We ran HSE06-D3(BJ)//r2SCAN+rVV10 on the reaction Al(CH3)3(g) → Al(CH3)2* + CH3* (dissociative adsorption) at two neighbouring rebonded atoms at a step's foot (bare Si and bare Si) on otherwise H-covered Si(001)-2×1 with rebonded SB steps (4.73 nm² cell) (remark: not checked against measurements) and found that its pre-reaction adsorption energy, negative when bound is -0.99 eV and its reaction energy from separated reactants to product is -2.95 eV.
When the reaction ZrCl4 → ZrCl3* + Cl* (dissociative adsorption) on bare TiN(100) (1.16 nm² cell) is calculated with r2SCAN+rVV10 (remark: not checked against measurements), the pre-reaction adsorption energy, negative when bound is -3.87 eV and the reaction energy from separated reactants to product is -2.44 eV.
We ran HSE06-D3(BJ)//r2SCAN+rVV10 on the reaction NH3(g) → NH2* + H* (dissociative adsorption; NH2 goes to the Al atom and H to the N atom) at two bonded surface atoms (bare Al and bare N) on clean AlN(11-20) (1.07 nm² cell) (remark: not checked against measurements) and found that its pre-reaction adsorption energy, negative when bound is -2.01 eV and its reaction energy from separated reactants to product is -1.62 eV.
We ran r2SCAN+rVV10 on the reaction BH3(g) → BH2* + H* (dissociative adsorption; BH2 goes to the C atom and H to the Si atom) at two bonded surface atoms (bare Si and bare C) on otherwise H-covered (11-20) surface of 4H-SiC (slab model with a 1.07 nm² lateral cell) (remark: not checked against measurements; the adsorbed state is at another site) and found that its pre-reaction adsorption energy, negative when bound is -0.96 eV.
When the reaction AlMe2(OiPr) → AlMe(OiPr)* + Me* (dissociative adsorption) on β-Si3N4(0001) without adsorbates (slab model with a 1.50 nm² lateral cell) is calculated with ωB97M-V//r2SCAN+rVV10 (remark: not checked against measurements), the pre-reaction adsorption energy, negative when bound is -5.50 eV, the reaction energy from separated reactants to product is -6.80 eV and the energy change from the separated reactants to the product, at the best site located is -6.92 eV.
When the etch step (*Ge)(*Si)SiF2 + HF(g) → (*Ge)SiF3 + *SiH (HF breaking the Si-Si back bond; once the site has reacted with 1 F2) on (2×1)-reconstructed Si0.5Ge0.5(100) surface with each dimer atom terminated by one fluorine atom (at the Si that starts bonded to F at 1.59, F at 1.59, Si at 2.34 and Ge at 2.38 Å, whose 2.34 Å bond breaks, 1.22 nm² cell) is calculated with rev-vdW-DF2//r2SCAN+rVV10 (remark: not checked against measurements; one random arrangement of the alloy), the initial-state adsorption energy Ead (negative for binding) is -0.43 eV and the product energy relative to the separated reactants is -1.10 eV.
When the ligand transfer F* + SiCl2(CH3)2 → Cl* + SiFCl(CH3)2, which hands Cl to a top Al atom (originally bonded to 2 O and 2 F) on amorphous Al2O3 with 7.2 F per nm² (1.11 nm² cell) is calculated with HSE06-D3(BJ)//r2SCAN+rVV10 (remark: not checked against measurements; one patch of a glass that a learned potential made; the surface is metastable, as it has a lower form), the binding energy of the reactant on the surface before reaction (negative if bound) is -0.87 eV, the energy of the separated products relative to the separated reactants is -0.25 eV, the energy change from the separated reactants to the products as adsorbed, desorption not included is -0.97 eV and the E_des(product) is 0.73 eV.
When the reaction O-Ti(NMe2)3* + H2O → O-Ti(NMe2)2(OH)* + HNMe2 (co-reactant's ligand exchange; following O-H* + Ti(NMe2)4 → O-Ti(NMe2)3* + HNMe2; the grafted Ti is bonded to two O of the surface) on OH-terminated amorphous InGaZnO4 (6.9 OH/nm²) (slab model with a 1.16 nm² lateral cell) is calculated with HSE06-D3(BJ)//r2SCAN+rVV10 (remark: not checked against measurements; one patch of a glass that a learned potential made), the pre-reaction adsorption energy, negative when bound is -0.97 eV, the reaction energy with both reactants and products at infinite separation is 0.04 eV, the overall reaction energy at the best site found, separated reactants to separated products is -0.56 eV, the E_rxn with the gaseous product still adsorbed, relative to the separated reactants is -0.41 eV and the energy required to desorb the gaseous product is 0.45 eV.
We ran HSE06-D3(BJ)//r2SCAN+rVV10 on the etch step (*O)2SiF2 + CHF3(g) → (*O)SiF3 + *OCHF2 (CHF3 breaking the Si-O back bond) on low-quartz SiO2 (0001) surface covered with geminal silanols at 9.7 OH groups per nm² (simulation box with 1.44 nm² in-plane area) (remark: not checked against measurements) and found that its initial-state adsorption energy Ead (negative for binding) is -0.28 eV, its product energy relative to the separated reactants is 1.70 eV and its relative energy of the product at the best site found (separated reactants as zero) is 1.06 eV.
We ran r2SCAN+rVV10 on the reaction Ge-H* + WF6 → Ge-WF5* + HF (ligand exchange on a hydrogen-ended surface) on 2×1-reconstructed Ge(100) with each dimer atom terminated by one H (slab model with a 1.28 nm² lateral cell) (remark: not checked against measurements) and found that its pre-reaction adsorption energy, negative when bound is -0.35 eV, its reaction energy with both reactants and products at infinite separation is 0.86 eV, its E_rxn with the gaseous product still adsorbed, relative to the separated reactants is 0.61 eV and its energy required to desorb the gaseous product is 0.25 eV.
When the etch step *Hf + *OH + HBr(g) → *Hf-Br + H2O(g) (HBr turning OH into H2O; once the site has reacted with 1 HBr) on m-HfO2(-111), clean surface (periodic surface cell, 1.31 nm² in area) is calculated with r2SCAN+rVV10 (remark: not checked against measurements), the binding energy of the reactant on the surface before reaction (negative if bound) is -0.51 eV and the energy change from the separated reactants to the products as adsorbed, desorption not included is -0.92 eV.
We ran HSE06-D3(BJ)//r2SCAN+rVV10 on the etch step CH3F(g) → CH3 (on 1 O) + F (on 1 Ti) (CH3F breaking its C-F bond) on bare tetragonal SrTiO3(001), TiO2-ended (1.21 nm² cell) (remark: not checked against measurements) and found that its binding energy of the reactant on the surface before reaction (negative if bound) is -0.64 eV and its reaction energy relative to the separated reactants is -1.81 eV.